{"formula": "cobalt platinum bromide (CoPtBr6)", "sg": "No. 148", "xc": "HSE", "remark": "without LO-TO splitting", "top optical phonon [cm⁻¹]": 225}
{"formula": "barium silver gold telluride (BaAgAuTe2)", "sg": "No. 67", "xc": "r²SCAN", "mean electron mass [electron masses]": 0.27}
{"formula": "calcium manganese phosphide (CaMn2P2)", "sg": "No. 164", "case": "under uniaxial strain of +0.75% in the [0001] direction", "xc": "SevenNet-l3i5 (machine-learned potential)", "lowest optical phonon at the zone centre (negative if imaginary) [cm⁻¹]": 135.7}
{"formula": "Cu2ZnGeS2Te2", "sg": "No. 42", "case": "under 4 GPa", "xc": "PET-OMat-S (machine-learned potential)", "remark": "without LO-TO splitting", "top optical phonon [cm⁻¹]": 315}
{"formula": "In2Ga2PSb3", "sg": "Cm", "case": "at 4.5 GPa", "xc": "r2SCAN+D3(BJ)", "volume [Å³ per atom]": 27.1}
{"formula": "intermetallic CaLa2Ga3", "sg": "No. 123", "xc": "GGA-PBEsol", "density of states within about 0.2 eV of the Fermi level [states/eV per atom]": 0.787}
{"formula": "zirconium tin hydride (Zr3SnH)", "sg": "No. 221", "xc": "BEEF-vdW", "remark": "doubtful: the cell is unstable against strain in DFT", "elastic constant C11 [GPa]": 103.3, "elastic constant C12 [GPa]": 114.1, "elastic constant C44 [GPa]": 70.97}
{"formula": "Cd2HgSe2S", "sg": "Cm", "xc": "vdW-DF-C09", "volume [Å³ per atom]": 27.0}
{"formula": "HfReS2Te2", "sg": "P3m1", "xc": "r2SCAN+rVV10", "remark": "without LO-TO splitting", "top optical phonon [cm⁻¹]": 360}
{"formula": "HfZrRuZn", "sg": "I4/mmm", "xc": "HISS", "calculated band gap [eV]": 0.00}
{"formula": "Cd3Zn3S2Te4", "sg": "No. 156", "case": "+2.25% [1-100]/[0001] shear strain", "xc": "HSE", "calculated smallest direct gap [eV]": 0.911, "energy relative to the unstrained cell [meV/atom]": 0.724, "shear stress [GPa]": 0.357}
{"formula": "K2Zn2AsSb", "sg": "No. 187", "xc": "mBJ", "mean electron mass [electron masses]": 0.13}